{"formula": "OH adsorbed on bare NiSi(010), in the setting Pnma, whose b is the shortest axis", "case": "coverage 0.89 per nm², intact", "xc": "RPBE", "remark": "the thin slab distorts; the surface is metastable, as it has a lower form", "d_min(O_ads-Si_surf) [angstrom]": 1.68}
{"formula": "Si(OEt)4 adsorbed on dried amorphous SiO2, with strained, exposed Si and 1.4 free OH per nm²", "case": "non-dissociative adsorption, θ = 0.69 nm⁻²", "xc": "r2SCAN+rVV10", "remark": "one small patch, and a learned potential made the glass; the surface is metastable, as it has a lower form; at best metastable, as a reacted form is lower in r2SCAN+rVV10", "d_min(O_ads-Si_surf) [angstrom]": 1.83, "d_min(H···O) for O-H···O hydrogen bonds donated by the surface [angstrom]": 1.92, "largest change in Si–O bond distance upon adsorption [angstrom]": 0.082, "largest change in C–O bond distance upon adsorption [angstrom]": 0.082, "largest change in carbon-carbon bond length on adsorption [angstrom]": -0.012}